CaLaSe2 [P4/mmm] (-0.75% biaxial strain in the (001) plane) was studied in r2SCAN+SOC, where its average volume per atom equals 27 Å³/atom.
La2Ru3CoPb4 [P-4m2] was studied in HSE12s, where its average volume per atom equals 23 Å³/atom.
Mg2Sc6O [Fm-3m] (-3% biaxial strain in the (110) plane) was studied in r2SCAN, where its average volume per atom equals 20 Å³/atom.
Within LAK, CsKGe2Sb2 [P3m1] is found to have an average volume per atom of 36 Å³/atom.
monoclinic Cu4AuSn [C2, monoclinic] was studied in r2SCAN, where its average volume per atom equals 14 Å³/atom.
cubic Au2CuIn [Fm-3m, cubic] was studied in r2SCAN, where its average volume per atom equals 17 Å³/atom.
monoclinic Ti3Al7 [C2/m, monoclinic] (-1.2% biaxial strain in the (001) plane) was studied in PET-OMAD-S (machine-learned potential), where its average volume per atom equals 15 Å³/atom.
trigonal ZrCo2Sb2 [P-3m1, trigonal] was studied in PBEsol, where its average volume per atom equals 18 Å³/atom.